CH3CH2I(a) → CH2CH2I(a) + H(a) on the Ir(111) surface with a preadsorbed fluorine density of 11.6 atoms/nm², A = 1.03 nm²; RPBE//rev-vdW-DF2; barrier height from the adsorbed reactant to the transition state: 1.55 eV; transition-state energy relative to the separately adsorbed products: 0.87 eV; coverage-induced shift of the transition-state energy from its clean-surface value, both relative to the gas phase: 0.28 eV